Crystal	Space group	Case	Functional	Result
NbCs₂ClI₅	I4mm	K_Cs, doped with 25% potassium	DFT (PBEsol)	D(E) averaged from about 0.4 eV below to about 0.4 eV above E_F 0.743 states/eV per atom
La₃MgO	Pm3̄m	-	DFT-LDA	D(E) averaged from about 0.4 eV below to about 0.4 eV above E_F 0.801 states/eV per atom
Ir₃FeLa₂P₄	P4̄m2	-	hybrid DFT (HSE06)	D(E) averaged from about 0.4 eV below to about 0.4 eV above E_F 0.317 states/eV per atom
LiLaGe2	Pnma	Al substituting for Ge (4-fold site), 1 in 16	hybrid DFT (HSE06)	D(E) averaged from about 0.4 eV below to about 0.4 eV above E_F 0.214 states/eV per atom
Al₅NiCoTi₄	Pm	-	HSEsol	D(E) averaged from about 0.4 eV below to about 0.4 eV above E_F 0.384 states/eV per atom; energy relative to the composition-weighted average of Ti₄Co₂Al₅ and Ti₄Ni₂Al₅ in their P2/m forms -1.485 meV atom⁻¹
Sn₃Ag₄Ba₂Ge	P4̄m2	Geᵢ⁰, 30-atom host supercell	rev-vdW-DF2	D(E) averaged from about 0.4 eV below to about 0.4 eV above E_F 0.428 states/eV per atom
Ti5Si3	P63/mcm	Co substituting for Si, 1 in 12	DFT (r2SCAN)	D(E) averaged from about 0.4 eV below to about 0.4 eV above E_F 0.734 states/eV per atom
Rh₃Ru₄	P6₃/m	v_Rh⁰, 28-atom host supercell	DFT-LDA	D(E) averaged from about 0.4 eV below to about 0.4 eV above E_F 1.047 states/eV per atom
Sn₂V	P6₂22	-	r2SCAN+rVV10	D(E) averaged from about 0.4 eV below to about 0.4 eV above E_F 0.398 states/eV per atom; spin polarization near E_F -19.02 %; largest on-site spin moment 1.236 μB
Ti₅Se₄	I4/m	I_Se, substituted fraction x = 1/12	DFT (r2SCAN)	D(E) averaged from about 0.4 eV below to about 0.4 eV above E_F 0.716 states/eV per atom
Pd₂RhY₃Mg₃	P31m	Bᵢ⁰, 27-atom host supercell	hybrid DFT (HSE06)	D(E) averaged from about 0.4 eV below to about 0.4 eV above E_F 0.549 states/eV per atom
Rh₂IrTi₃	P4/mmm	-	r2SCAN+D3(BJ)	D(E) averaged from about 0.4 eV below to about 0.4 eV above E_F 0.959 states/eV per atom
CaCo3V4O12	Im-3	neutral Co-on-V antisite, 40-atom cell	AM05	D(E) averaged from about 0.4 eV below to about 0.4 eV above E_F 0.902 states/eV per atom; spin polarization near E_F -42.72 %; total spin magnetic moment of the cell 14.96 μB; largest on-site spin moment 1.723 μB
Mg2Pt5Cu	I4/mmm	neutral Mg vacancy, 32-atom cell	hybrid DFT (HSE06)	D(E) averaged from about 0.4 eV below to about 0.4 eV above E_F 0.420 states/eV per atom
Ru₂Cl₅I	Amm2	v_Cl⁰ (site 1 of 3), 32-atom host supercell	r2SCAN+SOC	D(E) averaged from about 0.4 eV below to about 0.4 eV above E_F 0.668 states/eV per atom
Sc₅Si₃	P6₃/mcm	-	SG4	D(E) averaged from about 0.4 eV below to about 0.4 eV above E_F 0.702 states/eV per atom